Computed values

Q: What does DFT-r2SCAN give for an O atom (bonded to 3 In and 1 Ga; 2.69 Å from the defect) at an O vacancy with one H 2.3 Å away (charge -1; as H on metal; the missing O was bonded to 1 In and 2 Ga; the metals nearest to the vacant site are Ga at 1.7 Å, In at 1.7 Å, Ga at 2.2 Å, Zn at 3.2 Å and In at 3.2 Å) in amorphous multicomponent oxide with In, Ga and Zn cations in a mole ratio of 2:1:1 (remark: not checked against measurements; a learned potential made the glass; it may ionize in a larger cell; metals trap two of the electrons, and in HSE06 such forms are almost never as stable as charge +1; without the cell's charged background, about 0.2 eV higher per unit of positive charge; with the core hole its sign may differ)?
A: The O 1s binding energy shift without final-state effects, relative to the O average in the defect-free film is 0.42 eV and the initial-state contribution to the O 1s binding energy shift, referenced to the same atom with no defect present is 0.24 eV.

Task: estimate the ωB97X-D3(BJ) result for an intermediate of the gas-phase ligand exchange Ir(acac)3 + BH3 → IrH(acac)2 + BH2OC(CH3)(CHC(CH3)(O)) (singlet, with both the old and the new bonds; acac: acetylacetonate).
Answer: Ir–O separation for the bond that undergoes scission in the reaction 2.03 Å, bond order (Mayer) of the Ir–O bond broken on going from reactants to products 0.49, B–H separation for the bond that undergoes scission in the reaction 1.34 Å, bond order (Mayer) of the B–H bond broken on going from reactants to products 0.53, Ir–H distance (bond formed in the reaction) 1.65 Å and Ir-H Mayer bond order (bond formed by the reaction) 0.45

Task: estimate the optB86b-vdW on r2SCAN geometries result for the point defect Ni_N in N3 Nb4 [No. 139] (energetically preferred site among the inequivalent ones) (remark: not checked against measurements).
Answer: dissolution energy of Ni with bulk Ni and N₂ as reference states 4.93 eV

Q: What does r2SCAN ΔSCF on r2SCAN+rVV10 geometries give for a Co atom (bonded to 7 C, and to Ga of the surface) of intact adsorbed CoCp(CO)2 on clean GaAs(110) (adsorbed at a surface density of 0.74 × 10¹⁴ per cm²) (remark: not checked against measurements; less sure, as electrons probably drifted into a level that the hole pulls down; less sure for a transition metal in a compound)?
A: The Co 2p3/2 core-level shift relative to Co bonded to 7 C in gas-phase CpCo(CO)2 is -0.51 eV and the final-state (screening) part of the Co 2p3/2 shift (relative to Co bonded to 7 C in gaseous CoCp(CO)2) is -2.22 eV.

Task: estimate the DFT-r2SCAN result for Fe in place of Ga near the interface of amorphous SiO₂ atop amorphous InGaZnO₄ in model 2 (4.1 angstroms inside the InGaZnO₄ (amorphous) from interface 1) (remark: one site in one model; shallow levels aren't counted; includes a wider rearrangement of the stack).
Answer: energetically favored charge state with the Fermi level at the top of the valence band of amorphous InGaZnO₄ 2 e

Task: estimate the DFT-r2SCAN result for the point defect B_C in β-SiC (M_tot = 1 μ_B at q = 0, M_tot = 0 μ_B at q = -1) (remark: from an extrapolated curve; such values missed their lab check).
Answer: Franck–Condon relaxation energy in charge state 0 after a vertical transition from charge state -1 0.25 eV and Huang–Rhys factor in charge state 0, starting from the geometry of charge state -1 3.9

Task: estimate the DFT-HSE06 result for the N_B-Hᵢ associate in h-BN [No. 194] (at the measured lattice, charge 0, spin 1/2, about Cs symmetry, nucleus: H with 1 N at 1.00 Å, part of the defect, 1.99 Å from the atom with the most spin).
Answer: eigenvalue of A(¹H) closest to zero 1.09 MHz, intermediate-magnitude principal value of the ¹H hyperfine tensor -2.59 MHz and ¹H HFC A_zz (principal value of largest magnitude) 19.3 MHz

Task: estimate the DFT-HSE06 result for Ge on In's site next to Zn on In's site in bixbyite In2O3 [Ia-3] (charge +1, spin 1/2, on the In site with 6 O at a mean 2.18 Å and the In site with 6 O at a mean 2.19 Å, about C1 symmetry, nucleus: O with 1 Zn at 2.04 Å and 3 In at 2.24 to 2.27 Å, 2.61 Å from the atom with the most spin) (remark: a lower, rearranged state exists).
Answer: ¹⁷O Fermi contact term -36.5 MHz, ¹⁷O anisotropic hfi parameter (A∥ − a)/2 -33.7 MHz, ¹⁷O quadrupolar coupling constant C_Q -3.52 MHz, η_Q 0.11, local spin population from Voronoi analysis 0.204 electrons and s contribution to the site's PAW-sphere spin magnetisation 0.006 electrons

Task: estimate the HISS result for an N vacancy with added Cl near the interface of Si₃N₄ on the polar faces of Al₀.₂₅Ga₀.₇₅N (1.4 Å into Al₀.₂₅Ga₀.₇₅N from its metal-face (0001) plane, which forms interface 1 with Si₃N₄) (remark: one site in one model; not checked against measurements).
Answer: reaction energy ΔE of passivation by atom exchange with Cl₂ molecules, for a Fermi level in the middle of the Al₀.₂₅Ga₀.₇₅N band gap (ΔE < 0 if exothermic) -1.27 eV and passivation reaction energy (negative if exothermic) from HCl, releasing 1/2 H₂, Fermi level at mid-gap of Al₀.₂₅Ga₀.₇₅N -0.25 eV

Q: What does harmonic transition-state theory on rev-vdW-DF2 give for the decomposition step of surface-bound cyclic CCCH₂CH₂CCHCH₂CH to cyclic CCCH₂CH₂CCCH₂CH plus adsorbed H on Ir(100) (remark: this method missed its lab check on barriers)?
A: The base-10 logarithm of the forward reaction rate constant in s⁻¹ at 200 °C is 12.2, the base-10 logarithm of the forward reaction rate constant in s⁻¹ at 300 °C is 12.4, the base-10 logarithm of the forward reaction rate constant in s⁻¹ at 400 °C is 12.5 and the lg(k_rev/s⁻¹) at 300 °C, site-normalised, unit coverages is 6.3.

Q: What does DFT-r2SCAN give for I at a vacancy trap on the Ru sublattice of Ru1 Si1 [No. 221] (remark: not checked against measurements; the small cell strains the interstitial, raising its energy)?
A: The log10 of the vacancy-to-host-atom ratio at which half of the iodine is trapped at 100 °C is -64.9, the log10 of the vacancy-to-host-atom ratio at which half of the iodine is trapped at 400 °C is -35.6 and the log10 of the vacancy-to-host-atom ratio at which half of the iodine is trapped at 800 °C is -22.1.

Task: estimate the rev-vdW-DF2 result for the band of the umbrella of CH3 bonded to Si (one mode per cell) at the reacting site before the step F* + SiMe3* → SiMe3F (earlier: SiMe3F dissociates at its bond to F) on Mo(110) with no preadsorbed species (1.1 nm² surface cell) (remark: such values missed their lab check in r2SCAN+rVV10).
Answer: vibrational frequency in the harmonic approximation 1209 cm⁻¹

Q: What does RPBE//rev-vdW-DF2 give for HCO adsorbed on Ru(10-15) precovered with 2.4 Me-amd per nm² (1.69 nm² cell, Me-amd: N,N'-dimethylacetamidinate) (remark: the same calculation in rev-vdW-DF2 missed its lab check on clean surfaces; an adsorbed state may be short-lived; the clean surface's cell may differ in width)?
A: The weakening of adsorption relative to the clean surface (positive if weaker) is 0.70 eV.

Q: What does HSE06 ΔSCF on r2SCAN+rVV10 geometries give for a surface Ge atom (bonded to H and 2 Ge, and to F of the adsorbate; 0.1 Å above the adsorbate-free surface's top heavy atom; one of 2 alike) beside reacted XeF2 (split into Xe (with no bond to the surface) and 2 × F (on Ge)) on Ge(100)-(2×1), with one H on each dimer atom (coverage 0.78 per nm²) (remark: its lab check passed, but had no case like this; a 3p hole stands in for the 3d one; other products may be lower)?
A: The BE(Ge 3d5/2) relative to E_vac of the surface prior to adsorption (single-line experimental calibration) is 34.59 eV and the Ge 3d5/2 relative binding energy (substrate line set to zero) is 0.89 eV.

Task: estimate the PBEsol on HSE06 geometries result for Cu on Y's site in cubic Y2O3 [Ia-3] (charge -1, spin 1/2, on the Y site with 6 O at a mean 2.28 Å, about C1 symmetry, nucleus: O with 1 Cu at 2.13 Å and 3 Y at 2.24 to 2.34 Å, 2.13 Å from the atom with the most spin).
Answer: ¹⁷O Fermi contact term -32.8 MHz, ¹⁷O anisotropic hfi parameter (A∥ − a)/2 -18.8 MHz, ¹⁷O quadrupolar coupling constant C_Q -3.29 MHz and local spin population from Voronoi analysis 0.122 electrons

Q: What does ωB97M-V/SMD//B3LYP-D4 give for the second transition state in the aqueous cleavage of the Si-O bond of Si(CH3)2(OH)-OH (a cluster model of a low-k organosilicate) by water (3 further explicit waters, in pure water, associative path; at this point: H transfer)?
A: The WBI(Si–O_leaving) is 0.55, the intrinsic atomic orbital partial charge on the central silicon atom is 1.68 e and the leaving-oxygen IAO charge is -0.76 e.

Q: What does DFT-r2SCAN give for an O atom (bonded to 1 In and 3 Ga; 3.99 Å from the defect) at interstitial H (charge -1; as a hydroxyl; nearest metals Zn at 2.4 Å, Ga at 2.5 Å, Zn at 2.6 Å, Ga at 2.6 Å and In at 3.1 Å) in amorphous In-Ga-Zn oxide (In:Ga:Zn = 1:4:1) (remark: not checked against measurements; a learned potential made the glass; metals trap two of the electrons, and in HSE06 such forms are almost never as stable as charge +1; includes a lasting rearrangement of the glass; without the cell's charged background, about 0.2 eV higher per unit of positive charge; with the core hole its sign may differ)?
A: The O 1s binding energy shift without final-state effects, relative to the O average in the defect-free film is -0.16 eV and the initial-state contribution to the O 1s binding energy shift, referenced to the same atom with no defect present is 0.07 eV.

Task: estimate the DD-RSH-CAM result for Bi on Mg's site in Mg3CdTe4 [P-43m] (an ordered alloy) (remark: spin-orbit coupling matters here, and is left out).
Answer: transition level ε(+/0) measured from the VBM 2.17 eV, transition level ε(+/0) measured down from the CBM 1.18 eV, transition level ε(0/-) measured from the VBM 2.62 eV and transition level ε(0/-) measured down from the CBM 0.74 eV

Q: What does r2SCAN+rVV10 give for the RuO₂/o-Hf₀.₅Zr₀.₅O₂/RuO₂ stack in short circuit ((001)-oriented Pca2_1 film, O-terminated (100) electrodes) (8 cation planes thick, ordered alloy, rutile RuO2 strained to fit the film, abrupt single-domain model, polarization counted from cubic fluorite, with 1/2 O removed and 1/2 N added for each outermost cation at its top interface, polarized away from the top interface, planes counted from the interface that the polarization points away from) (remark: not checked against measurements; an electrode reconstructed)?
A: The out-of-plane component of the cation–anion relative polar displacement for cation layer 2 is 0.22 Å, the out-of-plane component of the cation–anion relative polar displacement for cation layer 3 is 0.24 Å, the out-of-plane component of the cation–anion relative polar displacement for cation layer 4 is 0.24 Å, the out-of-plane component of the cation–anion relative polar displacement for cation layer 5 is 0.24 Å, the out-of-plane component of the cation–anion relative polar displacement for cation layer 6 is 0.24 Å and the out-of-plane component of the cation–anion relative polar displacement for cation layer 7 is 0.23 Å.

Task: estimate the LC-ωPBE-D3(BJ)/SMD//B3LYP-D4 result for the hydrolysis of the Si–C bond in Si(OH)₃-CH₂Si(OH)₃ (a cluster model of SiC or SiCO) by water in aqueous solution (in neat water with 3 additional explicit waters, associative route) (remark: this method missed its lab check).
Answer: ΔG(separated reactants → reactant complex) at 25 °C 10.2 kJ mol⁻¹, G(adduct intermediate) − G(separated reactants) at 25 °C 102.0 kJ mol⁻¹, ΔG‡ of TS2 for Si–C cleavage with 3 H transfers at 25 °C, measured from the separated reactants 181.0 kJ mol⁻¹ and Gibbs free energy of the product complex relative to the separated reactants at 25 °C -66.2 kJ mol⁻¹

Q: What does r2SCAN with semicore states give for a Zn atom (bonded to 4 O at 1.92 to 2.15 Å) in amorphous multicomponent oxide with In, Ga and Zn cations in a mole ratio of 5:1:6 (melt-quench model no. 7, without defects) (remark: such values missed their lab check; a learned potential made the glass)?
A: The C_Q(⁶⁷Zn) is -24.5 MHz.

Task: estimate the RPBE ΔSCF on r2SCAN+rVV10 geometries result for a C atom (in C4H10Al; bonded to 3 H and C; one of 2 alike) of the adsorbed product of the step AlEt3 → AlEt2* + Et* on clean TiN(100) (adsorbed at a surface density of 0.86 × 10¹⁴ per cm²) (remark: not checked against measurements; the product may have lower forms; the hole is probably overscreened in this small cell).
Answer: core-level C 1s binding-energy shift (relative to C bonded to 3 H and C in gaseous AlEt3, after adding the adsorbate-free surface's work function) -2.26 eV

Task: estimate the rev-vdW-DF2 on r2SCAN+rVV10 geometries result for the reaction Si-C + HBr → Si-Br + H-C of one molecule with one Si-C bond in amorphous SiOCN containing 11 atomic percent hydrogen (modeled as Si₄₀O₄₀N₁₈C₁₀H₁₄) (at a representative 1.86 Å Si–C bond, attacked Si coordinated by 2 O, 1 N and 1 C, leaving C by 2 H and 2 Si at 109°, 110° and 112° to the bond) (remark: not checked against measurements; the glass is a bond-switching model).
Answer: energy of the unreacted molecule adjacent to the bond vs. the isolated molecule and guest-free glass -0.60 eV

Q: What does HISS give for O_i point defect near the interface of a-Al₂O₃ on a-SiO₂ (layer: amorphous Al₂O₃, distance from interface 1: 2.0 Å, bonded atoms: 1 Al + 1 O (charge +1), 3 Al (charge -2)) (remark: one site in one model; a metastable level in HSE06; includes a wider rearrangement of the stack; not converged with the cell's size; its depth differs with its charge; the same calculation in HSE06 missed its lab check)?
A: The (0/-1) charge transition level above the VBM of amorphous Al₂O₃ is 2.32 eV and the (-1/-2) charge transition level above the VBM of amorphous Al₂O₃ is 2.04 eV.